Calculated properties

formula, symmetry, method, calculated Eg [eV]
SrCdF₄, R3̄m, LDA, 3.96
KMnS2, C2/c, HSE06, 0.70